Simulation summary

With HSE06, we obtain for the (100) surface of CaAg2SnS4 (I-42m) (15.3 Å film) an ionization potential of 6.35 eV. With PBEsol, we obtain for a sheet of HfPtSe2Te2 (remark: doubtful) an ionization potential of 4.75 eV. Calculations on a (010) slab of monoclinic InGa₃N₃As (Cm, monoclinic) (3.5 Å film) with PBEsol yield an ionization potential of 5.46 eV. With HSE06, we obtain for a (100) slab of orthorhombic Rb₂CuTaS₄ (rubidium copper tantalum sulfide) (Fddd, orthorhombic) (5.5 Å film) an ionization potential of 4.69 eV.